Task: estimate the TPSS result for a (110)-oriented surface of B1 YN (6.9 Å thick film).
Answer: ionization potential (IP) 2.70 eV